Simulation summary

carbon (Fd-3m, no. 227), in tension along [110], other stresses relaxed; r²SCAN; strain energy at 15% tensile strain: 334.8 meV per atom; strain energy at 17.5% tensile strain: 430.0 meV per atom
Mo (Im-3m), in shear on (112) along [11-1], other stresses relaxed; r²SCAN; stored elastic energy under 21% shear deformation: 229.6 meV per atom; stored elastic energy under 24.5% shear deformation: 292.7 meV per atom